{"formula": "Au5Ag4", "sg": "I4/mmm", "xc": "HSE06", "theoretical band gap [eV]": 0.00}